{"formula": "Au1 Cu1 Ge2 La2 Zn4", "sg": "Amm2, orthorhombic", "xc": "HSE06", "E_form [eV/atom]": -0.58}
{"formula": "Pt1 Si1 Y2", "sg": "Amm2, orthorhombic", "xc": "r2SCAN", "E_form [eV/atom]": -1.14}
{"formula": "Hf1 In1 Ir1 Mg1", "sg": "F-43m, cubic", "xc": "LDA", "E_form [eV/atom]": -0.50}
{"formula": "Al2 Ga1 In1 S1 Se1 Te2", "sg": "Cm, monoclinic", "xc": "LDA", "E_form [eV/atom]": -0.52}
{"formula": "Cd2 Mg1 S6 Zn3", "sg": "P1, triclinic", "xc": "r2SCAN", "E_form [eV/atom]": -1.04}
{"formula": "Bi1 Nb1 O6 Sr2", "sg": "C2/m, monoclinic", "xc": "r2SCAN", "E_form [eV/atom]": -2.68}
{"formula": "Ru3 Ti5", "sg": "P4/mmm, tetragonal", "xc": "vdW-DF3-opt1", "E_form [eV/atom]": -0.61}
{"formula": "Cd2 Mg1 Te5 Zn2", "sg": "Imm2, orthorhombic", "xc": "r2SCAN+D3(BJ)-ATM+SOC", "remark": "doubtful: it includes the strain energy of another functional's geometry", "E_form [eV/atom]": -0.62}
{"formula": "Ag1 Cu1 Zr1", "sg": "I4mm, tetragonal", "xc": "r2SCAN+SOC", "E_form [eV/atom]": -0.05}
{"formula": "Br2 Cl1 Cs2 I3 S1", "sg": "Fmm2, orthorhombic", "xc": "PET-MAD-S 1.6 (machine-learned potential)", "E_form [eV/atom]": -1.01}
{"formula": "Br2 Cl1 Rb3", "sg": "Cmcm, orthorhombic", "xc": "r2SCAN", "E_form [eV/atom]": -2.10}
{"formula": "TaMo3", "sg": "P2/m", "xc": "SCAN", "remark": "doubtful: it includes the strain energy of another functional's geometry", "E_form [eV/atom]": -0.10}
{"formula": "As1 Ga1 In1 P1", "sg": "P2221, orthorhombic", "xc": "LDA", "E_form [eV/atom]": -0.26}
{"formula": "Cu2 Mg3 Rh1", "sg": "P4/mmm, tetragonal", "xc": "PBEsol", "E_form [eV/atom]": -0.19}
{"formula": "Nb2Mo2V3CrC4", "sg": "I4mm", "xc": "HSE06", "E_form [eV/atom]": -0.26}
{"formula": "Ca1 Pt2 Sc1 Zn1", "sg": "I-4m2, tetragonal", "xc": "BEEF-vdW", "E_form [eV/atom]": -0.89}